* LaNiO6I [P312]: HSE12s net spin moment 0.22 μ_B/atom
* Cs2KCr3Te6 (cesium potassium chromium telluride) [C2/m]: WC net spin moment 0.75 μ_B/atom
* BaAgCuSb2, (100) film, about 7 Å thick (on the ordered crystal's own axes), with Co for the outermost Cu: HSE net spin moment 0.23 μ_B/atom
* CoPt4 [I4/m], (110) surface, 8.6 Å film: HSE net spin moment 0.82 μ_B/atom
* YFeF6 (yttrium iron fluoride) [Fm-3m]: PBEsol+SOC net spin moment 0.62 μ_B/atom
* FeCo3Ge (iron cobalt germanide) [Cmcm], (001) surface plane, d_slab = 7.9 Å: HSE net spin moment 1.71 μ_B/atom
* Ir-Rh-Co-Cu compound IrRhCoCu [P3m1], (11-20) surface plane, d_slab = 6.6 Å: r²SCAN net spin moment 0.91 μ_B/atom
* VSn2S2Se4 [Cm], ultrathin sheet, thickness of 2 layers: r²SCAN+D3(BJ) net spin moment 0.11 μ_B/atom
* V6WO12 (vanadium tungsten oxide) [R-3]: r²SCAN+rVV10 net spin moment 0.63 μ_B/atom
* CeTeCl [P4/nmm]: TM net spin moment 0.33 μ_B/atom
* CaMnCl6 (calcium manganese chloride) [C2]: r²SCAN+rVV10 net spin moment 0.38 μ_B/atom
* Co-Ni-Pd compound Co6NiPd [Pmm2]: optPBE-vdW net spin moment 1.30 μ_B/atom